Within DFT-PBEsol, triclinic Ga₂ScAlO₆ (P1) (+1% biaxial strain parallel to (100)) is found to have a conduction-band effective mass of 0.34 m_e.